DFT results

Q: What does optB88-vdW//rev-vdW-DF2 give for the surface reaction Ti(CH₃)Cl₃* + AlI₂* → Ti(CH₃)Cl₂* + AlClI₂* on the Al-terminated γ-TiAl(110) surface (remark: this method puts whole depositions too far uphill)?
A: The energy change of the surface reaction, each species adsorbed on its own is 0.39 eV.

Q: What does ωB97M-V//ωB97X-D3(BJ) give for the gas-phase dissociation SnH2(OH2)⁺ (in loosely held pieces) → SnH(OH2) + H⁺ (remark: not checked against measurements)?
A: The fragmentation energy at 0 K is 9.10 eV.